Q: What does r2SCAN+U give for orthorhombic Mg₂VO₂(BO₃) (Pbam, orthorhombic) (remark: without LO-TO splitting)?
A: The highest phonon wavenumber at q = 0 (without LO–TO splitting) is 1346 cm^-1.